Simulation summary

hexagonal Ta2NbN3 in P-6, no. 174, under biaxial strain of +1% in the (10-10) plane / DFT-LDA (remark: doubtful) / density of electronic states g(E) within roughly 0.2 eV on either side of the Fermi level 0.112 states/eV per atom
monoclinic CoNiGe2 in P21, no. 4, in the CoPdGe2 lattice / GGA-PBEsol / density of electronic states g(E) within roughly 0.2 eV on either side of the Fermi level 0.549 states/eV per atom
IrCuGa6 in P-6m2 / GGA-PBE / density of electronic states g(E) within roughly 0.2 eV on either side of the Fermi level 0.391 states/eV per atom
tetragonal Sr2ZrNbO6 in P4/mmm, no. 123, at a pressure of 4 GPa / revPBE / density of electronic states g(E) within roughly 0.2 eV on either side of the Fermi level 0.223 states/eV per atom
orthorhombic MoHfO4 in Cmmm, no. 65, at a pressure of 8 GPa / r²SCAN / density of electronic states g(E) within roughly 0.2 eV on either side of the Fermi level 0.228 states/eV per atom / spin polarization around the Fermi energy 100 % / maximum local spin moment 1.102 μ_B
orthorhombic NbZr2O6 in Immm, no. 71, under biaxial strain of -2.4% in the (001) plane / GGA-PBEsol / density of electronic states g(E) within roughly 0.2 eV on either side of the Fermi level 0.580 states/eV per atom
V2Si3C5 in P3m1, on the lattice of W2Si3C5 / GGA-PBEsol / density of electronic states g(E) within roughly 0.2 eV on either side of the Fermi level 0.418 states/eV per atom / spin polarization around the Fermi energy 14.08 % / maximum local spin moment 0.445 μ_B
hexagonal WMoCo6 in P-6m2, no. 187, at a pressure of 5 GPa / r²SCAN / density of electronic states g(E) within roughly 0.2 eV on either side of the Fermi level 0.643 states/eV per atom / spin polarization around the Fermi energy 18.42 % / maximum local spin moment 0.730 μ_B
orthorhombic ZrTiSi2 in Pmmn, no. 59 / DFT-LDA / density of electronic states g(E) within roughly 0.2 eV on either side of the Fermi level 0.418 states/eV per atom
monoclinic HfTa3Si2Ge2 in Pm, no. 6 / GGA-PBEsol / density of electronic states g(E) within roughly 0.2 eV on either side of the Fermi level 0.542 states/eV per atom
EuIn2Si2 in P4mm / WC (remark: doubtful) / density of electronic states g(E) within roughly 0.2 eV on either side of the Fermi level 0.390 states/eV per atom / spin polarization around the Fermi energy 45.39 %
orthorhombic BiSbS3 in Immm, no. 71 / r²SCAN / density of electronic states g(E) within roughly 0.2 eV on either side of the Fermi level 0.214 states/eV per atom
tetragonal In2SbBi in P4mm, no. 99 / PBE+D3(BJ) / density of electronic states g(E) within roughly 0.2 eV on either side of the Fermi level 0.256 states/eV per atom / average v_F 6.631 10⁵ m/s
LiLaSb2 in P4/nmm / WC (remark: doubtful) / density of electronic states g(E) within roughly 0.2 eV on either side of the Fermi level 0.240 states/eV per atom
hexagonal Al2Ag3In3 in P-6m2, no. 187 / GGA-PBE / density of electronic states g(E) within roughly 0.2 eV on either side of the Fermi level 0.345 states/eV per atom
hexagonal Cu3Sn in P63/mmc, no. 194, [1-100] axis strained uniaxially by +1.5% / DFT-LDA (remark: doubtful) / density of electronic states g(E) within roughly 0.2 eV on either side of the Fermi level 0.283 states/eV per atom
trigonal CrMoN2 in P-3m1, no. 164, [1-100] axis strained uniaxially by +2.25% / GGA-PBEsol / density of electronic states g(E) within roughly 0.2 eV on either side of the Fermi level 0.669 states/eV per atom / average v_F 4.358 10⁵ m/s / strain energy per atom 7.068 meV per atom / uniaxial stress (+ tensile, − compressive) 11.16 GPa
VNbCN in P-6m2 / GGA-PBEsol / density of electronic states g(E) within roughly 0.2 eV on either side of the Fermi level 0.527 states/eV per atom / average v_F 4.577 10⁵ m/s
RuCo7 in Cmm2 / GGA-PBEsol / density of electronic states g(E) within roughly 0.2 eV on either side of the Fermi level 1.245 states/eV per atom / spin polarization around the Fermi energy -12.89 % / maximum local spin moment 1.676 μ_B
orthorhombic Ag4Bi in Ccce, no. 68 / r2SCAN+rVV10 / density of electronic states g(E) within roughly 0.2 eV on either side of the Fermi level 0.301 states/eV per atom
hexagonal Ni3Sb in P63/mmc, no. 194, under biaxial strain of +1.5% in the (0001) plane / WC / density of electronic states g(E) within roughly 0.2 eV on either side of the Fermi level 0.835 states/eV per atom
hcp palladium / r²SCAN / density of electronic states g(E) within roughly 0.2 eV on either side of the Fermi level 2.227 states/eV per atom / G_H 30.64 GPa / E_VRH 87.08 GPa / C11 235.3 GPa / C12 191.8 GPa / C13 132.7 GPa [measured: Pd (Fm-3m): Young's modulus 112 GPa (in tension); Pd (fcc, Fm-3m): shear modulus 43.6 GPa]
VSi2 in I4/mmm / GGA-PBE / density of electronic states g(E) within roughly 0.2 eV on either side of the Fermi level 0.415 states/eV per atom / average v_F 4.928 10⁵ m/s
tetragonal AgIn2Sn2 in I4mm, no. 107, under biaxial strain of -1.5% in the (001) plane / PBE+D3(BJ) / density of electronic states g(E) within roughly 0.2 eV on either side of the Fermi level 0.459 states/eV per atom / strain energy per atom 1.701 meV per atom / direction-averaged in-plane stress σ_ip (positive for tension) -0.510 GPa